| Crystal | Space group | Method | Result |
|---|---|---|---|
| RbRh(SO4)2 | C2/m, #12 | DFT-r2SCAN | field gradient Vzz (Rb) -4.90 ×10²¹ V/m²; field gradient's asymmetry (Rb) 0.48; quadrupole coupling size (Rb) 15.8 MHz; highest NQR line (Rb) 8.20 MHz; field gradient Vzz (Rh) 1.63 ×10²¹ V/m²; field gradient's asymmetry (Rh) 0.48 |
| BSeF | P3m1 | r²SCAN+rVV10 | field gradient Vzz (B) -0.61 ×10²¹ V/m²; field gradient's asymmetry (B) 0.00; quadrupole coupling size (B) 0.600 MHz; highest NQR line (B) 0.300 MHz; field gradient Vzz (Se) -26.1 ×10²¹ V/m²; field gradient's asymmetry (Se) 0.00 |
| Sc5Co2Ag | I4/mcm | DFT-r2SCAN | field gradient Vzz (Co) -3.10 ×10²¹ V/m²; field gradient's asymmetry (Co) 0.65; quadrupole coupling size (Co) 31.5 MHz; highest NQR line (Co) 6.44 MHz; field gradient Vzz (Ag) 2.30 ×10²¹ V/m²; field gradient's asymmetry (Ag) 0.00 |
| Ca2Pd2As | Immm | DFT-r2SCAN | field gradient Vzz (Ca) 2.20 ×10²¹ V/m²; field gradient's asymmetry (Ca) 0.47; quadrupole coupling size (Ca) 2.17 MHz; highest NQR line (Ca) 0.455 MHz; field gradient Vzz (As) -7.56 ×10²¹ V/m²; field gradient's asymmetry (As) 0.52 |
| La2PdPt2 | Immm, #71 | DFT-r2SCAN | field gradient Vzz (La) -7.88 ×10²¹ V/m²; field gradient's asymmetry (La) 0.64; quadrupole coupling size (La) 39.2 MHz; highest NQR line (La) 8.04 MHz; field gradient Vzz (Pd) 16.1 ×10²¹ V/m²; field gradient's asymmetry (Pd) 0.64 |
| BaNi5P3 | Cmcm | DFT-r2SCAN | field gradient Vzz (Ba) 10.5 ×10²¹ V/m²; field gradient's asymmetry (Ba) 0.31; quadrupole coupling size (Ba) 60.2 MHz; highest NQR line (Ba) 30.6 MHz |
| Rb6Ag2O | P63mc | DFT-r2SCAN | field gradient Vzz (O) 0.12 ×10²¹ V/m²; field gradient's asymmetry (O) 0.00; quadrupole coupling size (O) 0.074 MHz; highest NQR line (O) 0.022 MHz |
| VNi9In2 | P4/mmm | DFT-r2SCAN | field gradient Vzz (V) 0.70 ×10²¹ V/m²; field gradient's asymmetry (V) 0.00; quadrupole coupling size (V) 0.881 MHz; highest NQR line (V) 0.189 MHz; field gradient Vzz (In) 0.63 ×10²¹ V/m²; field gradient's asymmetry (In) 0.00 |
| Eu3Pd2 | R-3, #148 | DFT-r2SCAN | field gradient Vzz (Pd) -6.83 ×10²¹ V/m²; field gradient's asymmetry (Pd) 0.44; quadrupole coupling size (Pd) 109 MHz; highest NQR line (Pd) 31.6 MHz |
| CaIr6Si4 | P-6m2, #187 | DFT-r2SCAN | field gradient Vzz (Ca) -2.00 ×10²¹ V/m²; field gradient's asymmetry (Ca) 0.00; quadrupole coupling size (Ca) 1.97 MHz; highest NQR line (Ca) 0.422 MHz |
| Zr3NiPd3As4 | Pm, #6 | DFT-r2SCAN | field gradient Vzz (Ni) 4.08 ×10²¹ V/m²; field gradient's asymmetry (Ni) 0.33; quadrupole coupling size (Ni) 16.0 MHz; highest NQR line (Ni) 8.13 MHz |
| C5H14Cl4N3Sb | P-1, #2 | r²SCAN+rVV10 | field gradient Vzz (Sb) -17.5 ×10²¹ V/m²; field gradient's asymmetry (Sb) 0.12; quadrupole coupling size (Sb) 229 MHz; highest NQR line (Sb) 68.6 MHz |
| SrAgZn2In | Imm2, #44 | DFT-r2SCAN | field gradient Vzz (Sr) 2.64 ×10²¹ V/m²; field gradient's asymmetry (Sr) 0.37; quadrupole coupling size (Sr) 19.5 MHz; highest NQR line (Sr) 3.21 MHz; field gradient Vzz (Ag) 4.52 ×10²¹ V/m²; field gradient's asymmetry (Ag) 0.81 |
| FeGeSbO6 | P-31c | r²SCAN+U | field gradient Vzz (Sb) 5.67 ×10²¹ V/m²; field gradient's asymmetry (Sb) 0.00; quadrupole coupling size (Sb) 74.5 MHz; highest NQR line (Sb) 22.3 MHz; field gradient Vzz (O) -11.2 ×10²¹ V/m²; field gradient's asymmetry (O) 0.12 |
| TlPbMnCl6 | P1, #1 | r²SCAN+U+rVV10 | field gradient Vzz (Tl) 4.45 ×10²¹ V/m²; field gradient's asymmetry (Tl) 0.75; field gradient Vzz (Pb) 13.2 ×10²¹ V/m²; field gradient's asymmetry (Pb) 0.93; field gradient Vzz (Mn) -1.89 ×10²¹ V/m²; field gradient's asymmetry (Mn) 0.28 |
| Ca4MgRh | C2/c, #15 | DFT-r2SCAN | field gradient Vzz (Mg) -0.44 ×10²¹ V/m²; field gradient's asymmetry (Mg) 0.54; quadrupole coupling size (Mg) 2.12 MHz; highest NQR line (Mg) 0.606 MHz; field gradient Vzz (Rh) -11.4 ×10²¹ V/m²; field gradient's asymmetry (Rh) 0.44 |